{"compound": "a-InGaZnO4", "system": "O atom (bonded to 1 In and 2 Ga; 4.00 Å from the defect) at interstitial H (charge +1; as a hydroxyl; nearest metals Zn at 2.5 Å, Zn at 2.5 Å, In at 2.6 Å, Zn at 2.7 Å and Ga at 3.1 Å)", "method": "DFT (r2SCAN)", "remark": "such values missed their lab check; a learned potential made the glass; includes a lasting rearrangement of the glass", "quadrupole coupling C_Q of ¹⁷O [MHz]": 5.01, "field-gradient asymmetry η": 0.59}